Computed values

1. tetragonal NaLiGa2Te4 (space group P-42c): DFT-PBEsol volume 31.3 A^3/atom